Computed values

r²SCAN+rVV10 gives BiMoBO6 (P2_1, no. 4) a net moment of 0.00 μB per atom.
r²SCAN+rVV10 gives GeSiH2Cl6 (Cm, no. 8) a volume of 26.4 Å³ per atom.
r²SCAN+U gives AgFeOF2 (F222, no. 22) a largest atomic moment of 3.84 μB, a magnetisation of 0.00 T and a lead of parallel spins over the best other order of -113.5 meV per magnetic atom.
DFT (r2SCAN) gives HfTaRh4B4 (P1, no. 1) an energy of formation of -0.72 eV per atom.